- tetragonal Sr4BiP2 (space group I-42d): r2SCAN+rVV10 E_form -1.15 eV per atom
- monoclinic Bi2AuSe2 (space group P2_1/m): r2SCAN+rVV10 E_form -0.18 eV per atom
- triclinic Ni6Ir2Ga (space group P-1): r2SCAN meta-GGA E_form -0.07 eV per atom
- tetragonal AgIn5Se4S4 (space group P-42m): r2SCAN+rVV10 E_form -0.64 eV per atom